rMS-RPBEl predicts that a (110)-oriented surface of Rh2CoAl in Fm-3m, cubic (6.3 Å film) has a vacuum work function of 4.6 eV.